Q: What does DFT-HSE06 give for CeCmO4 (space group P4/mmm, No. 123)?
A: The calculated band gap is 1.4 eV.